DFT (PBEsol) predicts that CoGeNb (space group Pnma, #62) has a G of 109 GPa and a modulus of elasticity in tension of 281 GPa.